DFT results

[DD-PBE0 on HSE06 geometries] baddeleyite (zirconia), Mg(Zr)–Ge(Zr) center, charge -1, spin 1/2, about C1 symmetry, nucleus: Zr with 7 O at 2.05 to 2.31 Å, 3.64 Å from the atom with the most spin (remark: this charge is never the stable one; the isotropic part is numerically unsure by about 3 MHz; the isotropic part lacks core polarization): isotropic hyperfine parameter a for zirconium-91 = 2.59 MHz